Simulation summary

orthorhombic ordered Zr₀.₅Ti₀.₅Si (space group Pmmm)
functional: r2SCAN
longest center-to-vertex distance in the Ti coordination polyhedron: 2.940 Å

orthorhombic Ti₃W₃Ir₂ (space group Pmm2), -1.2% biaxial strain in the (001) plane
functional: r2SCAN
longest center-to-vertex distance in the Ti coordination polyhedron: 3.062 Å
lattice strain perpendicular to the (001) planes: 0.721 %

titania-II (space group Pbcn)
functional: PBE
longest center-to-vertex distance in the Ti coordination polyhedron: 2.125 Å

orthorhombic ordered Hf₀.₄Zr₀.₄Ti₀.₂N (space group Immm), -1% biaxial strain in the (010) plane
functional: PBEsol
longest center-to-vertex distance in the Ti coordination polyhedron: 2.247 Å
lattice strain perpendicular to the (010) planes: 0.427 %

monoclinic Pb₃Ti₂SnO₉ (space group Pm), +2.25% biaxial strain in the (001) plane
functional: r2SCAN
longest center-to-vertex distance in the Ti coordination polyhedron: 2.295 Å
lattice strain perpendicular to the (001) planes: -1.428 %

orthorhombic ordered Hf₀.₇₅Ti₀.₂₅O₂ (space group Immm), +1.5% uniaxial strain along [100]
functional: PBEsol
longest center-to-vertex distance in the Ti coordination polyhedron: 2.002 Å
⟨ε_⊥⟩: -0.484 %

NbTi3O8 (space group Immm)
functional: PBEsol
longest center-to-vertex distance in the Ti coordination polyhedron: 1.996 Å

orthorhombic ordered Hf₀.₆Zr₀.₂Ti₀.₂N (space group Imm2)
functional: PBE
longest center-to-vertex distance in the Ti coordination polyhedron: 2.251 Å